Computed values

At the SevenNet-l3i5 (machine-learned potential) level, lanthanum monosilicide (LaSi) in Cmcm shows an E_f of -0.75 eV per atom. When LaSi (Pnma) is measured, the formation enthalpy is -130 kJ/mol (298 K).
According to PET-OMAD-S (machine-learned potential), the (010) surface plane of Ga₃AlP₃As in Cm (7.9 Å slab) has an E_surf of 0.83 J/m².